Computed values

compound	space group	case	method	remark	result
cadmium monoxide (CdO)	#176	(0001) surface, 7.4-Å-thick slab	vdW-DF2	-	electron affinity 5.37 eV
ordered Ba$_{0.25}$Sr$_{0.75}$S	#123	(110) surface, 6.1-Å-thick slab	r2SCAN meta-GGA	-	calculated lowest direct band-gap energy E$_{dir}$ 2.953 eV
D0c AlPt$_3$	-	tungsten atom occupying a platinum lattice site (W$_{Pt}$) (site 1 of 2), substituted fraction x = 1/24	r2SCAN meta-GGA	-	length of lattice vector a 5.523 Å; lattice constant c 7.773 Å; ⟨d⟩ from the doped site to its 12 NNs 2.760 Å; volume change per atom 0.425 %
Eu2Ca4Sn5Pb3	C2	-	r2SCAN meta-GGA	-	net magnetic moment μ 1.00 μB/atom
AgAuYCa	#216	-	r2SCAN meta-GGA	-	D(E) averaged from about 0.2 eV below to about 0.2 eV above E$_F$ 0.655 states/eV per atom; mean magnitude of the group velocity on the Fermi surface 6.084 10⁵ m/s
AuAgCs$_2$Br$_3$Cl$_3$	#42	-	DFT (PBEsol)	-	CBM effective mass 0.23 m₀
SrScSn	P4/nmm	(100) surface, 9.5 Å film	DFT (PBEsol)	-	surface energy 0.91 J/m²
Al$_8$Ti$_{15}$NaN$_8$	#156	-	DFT-LDA	-	D(E) averaged from about 0.4 eV below to about 0.4 eV above E$_F$ 0.445 states/eV per atom
PtTeCl$_2$	#2	2D sheet, 1L	r2SCAN+rVV10	-	calculated band gap 1.75 eV
LaPd4Ag2	I4/mmm	In substituting for Ag, 1 in 8	DFT (PBEsol)	-	substitution energy E$_{sub}$ -1.22 eV
Au$_3$Ni	#12	zinc atom occupying a nickel lattice site (Zn$_{Ni}$), substituted fraction x = 1/8	HSE06 hybrid DFT	-	substitution energy E$_{sub}$ -1.13 eV
ordered Hf$_{0.5}$Zr$_{0.5}$GeAs	#99	phosphorus atom occupying an arsenic lattice site (P$_{As}$) (5-fold site), substituted fraction x = 1/8	HSE06 hybrid DFT	-	substitution energy E$_{sub}$ -0.04 eV
Al$_2$GaAs$_3$	#31	(100) surface, 4.0-Å-thick slab	DFT-LDA	doubtful: it includes the strain energy of another functional's geometry	surface energy 0.73 J/m²
Rh$_6$ZrGe$_4$	#187	-	DFT (PBEsol)	-	D(E) averaged from about 0.4 eV below to about 0.4 eV above E$_F$ 0.471 states/eV per atom; G$_{VRH}$ 80.50 GPa; isotropic Young's modulus in the Voigt–Reuss–Hill (VRH) scheme 214.9 GPa; c$_{11}$ 319.4 GPa; c$_{12}$ 155.7 GPa; c$_{13}$ 178.1 GPa
Pt$_2$ZrSe$_4$Te$_2$	#8	2D sheet, 1L	DFT-LDA	doubtful	electron affinity 4.92 eV
ordered Ta$_{0.25}$Nb$_{0.75}$As$_{0.25}$P$_{0.75}$	#8	neutral arsenic on the niobium site (As$_{Nb}$) (site 1 of 6), 32 atoms/cell	vdW-DF3-opt1	-	D(E) averaged from about 0.4 eV below to about 0.4 eV above E$_F$ 0.369 states/eV per atom
RhPd4Ni4	-	(100) film, about 8 Å thick (on the ordered crystal's own axes), with Au for the outermost Ni	DFT (PBEsol)	-	average nearest-neighbor distance 2.600 Å; vertical height h between the lowest and highest atoms 7.090 Å; distance from a substituted site to the nearest host atom in the film 2.639 Å
Ag$_4$YLa$_5$	#123	-	r2SCAN+rVV10+SOC	-	D(E) averaged from about 0.2 eV below to about 0.2 eV above E$_F$ 1.034 states/eV per atom
AlPtRuMo$_5$	#25	silver atom occupying a platinum lattice site (Ag$_{Pt}$), substituted fraction x = 1/4	HSE06 hybrid DFT	-	substitution energy E$_{sub}$ 2.40 eV
CaZn2GaSi	I-4m2	(100) surface, 4.0 Å film	HSEsol	-	work function φ 4.32 eV
UCoO4	Imma	Cr substituting for Co, 1 in 4	HSE06 hybrid DFT	-	calculated maximum gap around the Fermi energy 1.449 eV; calculated energy gap between occupied and unoccupied states 1.449 eV; total magnetic moment per cell 11 Bohr magnetons; max. atomic spin moment m$_s$ 2.824 Bohr magnetons
Ni5AuCo2	I4/mmm	-	DFT (PBEsol)	-	length of lattice vector a 5.063 Å; lattice constant c 7.068 Å; density ρ 11.15 g/cm³; average nearest-neighbor distance 2.515 Å; mean separation ⟨d⟩ between cobalt and its 12 closest neighbors 2.521 Å
double perovskite NbLa$_2$LiO$_6$	-	-	DFT (PBEsol)	doubtful	hole effective mass (harmonic mean over directions) 2.356 m₀
Sn$_4$Ge$_2$S$_3$Te$_3$	#6	neutral hydrogen interstitial defect (H$_{i}$), 24 atoms/cell	r2SCAN meta-GGA	-	largest displacement of a host atom 0.574 Å
ZnWO4	P2/c	-	DSH	-	calculated maximum gap around the Fermi energy 5.389 eV; calculated energy gap between occupied and unoccupied states 5.389 eV
W$_3$Ta$_2$Si$_{10}$	#12	-	r2SCAN+rVV10	-	D(E) averaged from about 0.4 eV below to about 0.4 eV above E$_F$ 0.219 states/eV per atom
Zn$_2$Ni$_9$Ti	#123	-	vdW-DF2	-	D(E) averaged from about 0.4 eV below to about 0.4 eV above E$_F$ 1.041 states/eV per atom; near-E$_F$ spin polarization -23.63 %; max. atomic spin moment m$_s$ 0.377 Bohr magnetons
Ca5Ir3O12	P-62m	Na substituting for Ir, 1 in 6	DFT-LDA	doubtful: it includes the strain energy of another functional's geometry	substitution energy E$_{sub}$ 1.62 eV
ordered Mg$_{0.5}$Hg$_{0.5}$Se$_{0.75}$S$_{0.25}$	#6	-	PET-OMAD-S (machine-learned potential)	-	v$_t$ (polycrystal) 1.537 km s⁻¹; elastic Debye temperature θ$_D$ 173.2 K
Al$_5$AgTi$_4$	#123	(110) surface, 4.0-Å-thick slab	vdW-DF3-opt1	doubtful: it includes the strain energy of another functional's geometry	surface energy 1.73 J/m²
Mg2PdBi	P4/mmm	Li substituting for Mg, 1 in 16	DFT (PBEsol)	-	D(E) averaged from about 0.4 eV below to about 0.4 eV above E$_F$ 0.348 states/eV per atom
V$_3$TiC$_2$P$_2$	#156	sulfur atom occupying a phosphorus lattice site (S$_{P}$) (next to 3 Ti and 3 V), substituted fraction x = 1/8	TM	-	D(E) averaged from about 0.4 eV below to about 0.4 eV above E$_F$ 0.414 states/eV per atom